* CoAlSi in P21/m: HSE06 hybrid DFT density of electronic states g(E) within roughly 0.4 eV on either side of the Fermi level 0.325 states/eV per atom
* 2H-niobium diselenide in P6$_3$/mmc, #194, I$_{Se}$, 1 in 16: rVV10 (remark: doubtful: the cells may differ in a second way, such as a distortion that only some of them made, so their differences needn't come from the stated change) density of electronic states g(E) within roughly 0.4 eV on either side of the Fermi level 0.644 states/eV per atom
* vanadium manganese gallium carbide (V$_3$MnGa$_2$C$_2$) in P3m1, #156, neutral H$_{i}$, 32-atom cell: r2SCAN+rVV10 density of electronic states g(E) within roughly 0.4 eV on either side of the Fermi level 0.440 states/eV per atom, spin polarization near E$_F$ -18.36 %, largest local magnetic moment (spin contribution) 2.707 μB
* Ti5Cr3N8 in P4mm, C substituting for N (site 7 of 8), 12.5% C: vdW-DF2 density of electronic states g(E) within roughly 0.4 eV on either side of the Fermi level 0.489 states/eV per atom, spin polarization near E$_F$ 10.20 %, total magnetization of the cell 5.867 μB, largest local magnetic moment (spin contribution) 2.139 μB
* titanium vanadium germanide (TiVGe) in I4/mmm, #139, neutral Va$_{Ge}$, 30-atom cell: r2SCAN-L density of electronic states g(E) within roughly 0.4 eV on either side of the Fermi level 0.738 states/eV per atom
* AlInBAs3 in No. 6: DFT (PBEsol) density of electronic states g(E) within roughly 0.4 eV on either side of the Fermi level 0.064 states/eV per atom
* delta′-dititanium nitride, Al$_{Ti}$, 5% Al: r2SCAN meta-GGA density of electronic states g(E) within roughly 0.4 eV on either side of the Fermi level 0.457 states/eV per atom
* palladium nickel aluminum phosphide (PdNi$_4$AlP) in P4/mmm, #123, Ge$_{Al}$, 1 in 4: r2SCAN meta-GGA density of electronic states g(E) within roughly 0.4 eV on either side of the Fermi level 0.331 states/eV per atom
* Zr$_4$Sn$_2$CN in P-3m1, #164, neutral v$_{Zr}$ (next to 3 N), 32-atom cell: r2SCAN+SOC density of electronic states g(E) within roughly 0.4 eV on either side of the Fermi level 0.391 states/eV per atom
* Ti-Nb-Ga-Al compound TiNbGaAl in Pmmm, #47: DFT-LDA density of electronic states g(E) within roughly 0.4 eV on either side of the Fermi level 0.576 states/eV per atom
* tantalum chromium aluminum carbide (Ta$_3$CrAl$_2$C$_2$) in P3m1, #156, neutral v$_{Ta}$ (site 2 of 3), 32-atom cell: TPSS density of electronic states g(E) within roughly 0.4 eV on either side of the Fermi level 0.462 states/eV per atom
* potassium lithium iridium oxide (KLi$_6$IrO$_6$) in R-3m, #166, neutral O$_{i}$, 28-atom cell: r2SCAN+D3(BJ)-ATM density of electronic states g(E) within roughly 0.4 eV on either side of the Fermi level 0.168 states/eV per atom, spin polarization near E$_F$ -93.93 %, total magnetization of the cell 4 μB, largest local magnetic moment (spin contribution) 1.081 μB
* LaIr3Ni2 in P6/mmm, Fe substituting for Ni, 1 in 12: r2SCAN meta-GGA density of electronic states g(E) within roughly 0.4 eV on either side of the Fermi level 0.858 states/eV per atom, spin polarization near E$_F$ -0.83 %, total magnetization of the cell 2.575 μB, largest local magnetic moment (spin contribution) 3.065 μB
* rhodium germanide (RhGe$_4$) in P3$_1$21, #152, Pb$_{Ge}$ (site 1 of 3), 1 in 24: r2SCAN+SOC density of electronic states g(E) within roughly 0.4 eV on either side of the Fermi level 0.252 states/eV per atom
* Cu-Sn compound Cu$_3$Sn in P6$_3$/mmc, #194, W$_{Cu}$, 1 in 18: optB88-vdW density of electronic states g(E) within roughly 0.4 eV on either side of the Fermi level 0.359 states/eV per atom
* Ca-La-Pd compound CaLa$_2$Pd$_2$ in P4/mbm, #127, neutral v$_{Ca}$, 30-atom cell: DFT (PBEsol) density of electronic states g(E) within roughly 0.4 eV on either side of the Fermi level 0.839 states/eV per atom
* SrFeGa4 in Pmma, Ge substituting for Ga (4-fold site), 1 in 16: r2SCAN meta-GGA density of electronic states g(E) within roughly 0.4 eV on either side of the Fermi level 0.396 states/eV per atom, spin polarization near E$_F$ -31.23 %, largest local magnetic moment (spin contribution) 1.959 μB
* Ag2Cr3TaS8 in R-3m, neutral Ag vacancy, 28-atom cell: mBEEF density of electronic states g(E) within roughly 0.4 eV on either side of the Fermi level 0.269 states/eV per atom, spin polarization near E$_F$ 49.83 %, total magnetization of the cell 17.28 μB, largest local magnetic moment (spin contribution) 3.044 μB
* MnFe2Si in Fm-3m, Re substituting for Mn, 1 in 8: r2SCAN meta-GGA density of electronic states g(E) within roughly 0.4 eV on either side of the Fermi level 0.686 states/eV per atom, spin polarization near E$_F$ 87.90 %, total magnetization of the cell 24 μB, largest local magnetic moment (spin contribution) 2.906 μB
* Ti-Ga-Sn compound Ti$_4$Ga$_5$Sn in P4/m, #83: r2SCAN meta-GGA density of electronic states g(E) within roughly 0.4 eV on either side of the Fermi level 0.483 states/eV per atom
* chromium titanium tantalum carbide (CrTiTaC$_3$) in Cm, #8: HSEsol (remark: doubtful) density of electronic states g(E) within roughly 0.4 eV on either side of the Fermi level 0.106 states/eV per atom, largest local magnetic moment (spin contribution) 2.289 μB
* Cu3SbSe4 in I-42m, In substituting for Sb, 1 in 4: HSEsol density of electronic states g(E) within roughly 0.4 eV on either side of the Fermi level 0.241 states/eV per atom
* Zr2Zn3Ga3 in Pmmm, neutral Zn vacancy (site 1 of 3), 32-atom cell: HISS density of electronic states g(E) within roughly 0.4 eV on either side of the Fermi level 0.250 states/eV per atom
* Sc2Ni9Ga in P4/mmm, Zn substituting for Ni (site 3 of 4), 1 in 36: r2SCAN+rVV10 density of electronic states g(E) within roughly 0.4 eV on either side of the Fermi level 0.606 states/eV per atom, spin polarization near E$_F$ -46.66 %, total magnetization of the cell 6.625 μB, largest local magnetic moment (spin contribution) 0.454 μB
* Mo-Co-Rh compound Mo$_6$CoRh in Pm-3, #200: DFT (PBEsol) density of electronic states g(E) within roughly 0.4 eV on either side of the Fermi level 1.160 states/eV per atom, spin polarization near E$_F$ -7.82 %, G$_{Hill}$ 111.4 GPa, polycrystalline Young's modulus (Hill) 294.8 GPa, highest Gamma-point phonon wavenumber of the calculated cell 299.1 1/cm, largest local magnetic moment (spin contribution) 0.986 μB
* zirconium tantalum molybdenum sulfide (ZrTa$_2$MoS$_8$) in Pmm2, #25: vdW-DF-C09 (remark: doubtful: a missing or small moment may come from starting with too little spin, or none) density of electronic states g(E) within roughly 0.4 eV on either side of the Fermi level 0.508 states/eV per atom, largest local magnetic moment (spin contribution) 0.001 μB
* ordered Ba$_{0.75}$Sr$_{0.25}$Mg$_2$ in R3m, #160, neutral Mg$_{i}$, 48-atom cell: DFT (PBEsol) density of electronic states g(E) within roughly 0.4 eV on either side of the Fermi level 0.839 states/eV per atom
* hafnium zirconium iridium antimonide (Hf$_3$Zr$_3$IrSb$_2$) in P31m, #157, Mo$_{Zr}$, 1 in 9: HISS density of electronic states g(E) within roughly 0.4 eV on either side of the Fermi level 0.428 states/eV per atom
* Ir-Cu-Al compound Ir$_4$CuAl$_3$ in Fmmm, #69: r2SCAN-L (remark: doubtful) density of electronic states g(E) within roughly 0.4 eV on either side of the Fermi level 0.380 states/eV per atom
* zirconium titanium nitride (ZrTi$_2$N) in Cmmm, #65, neutral Zr$_{i}$, 36-atom cell: DFT-LDA density of electronic states g(E) within roughly 0.4 eV on either side of the Fermi level 0.656 states/eV per atom
* Mn$_4$AuC$_2$As in P-6m2, #187, Re$_{Mn}$ (site 1 of 2), 1 in 16: HSE03 density of electronic states g(E) within roughly 0.4 eV on either side of the Fermi level 0.362 states/eV per atom, spin polarization near E$_F$ -8.90 %, total magnetization of the cell 45.3 μB, largest local magnetic moment (spin contribution) 3.338 μB
* Nb2Mn3Pt in R-3m, Ag substituting for Pt, 1 in 4: HSEsol density of electronic states g(E) within roughly 0.4 eV on either side of the Fermi level 0.553 states/eV per atom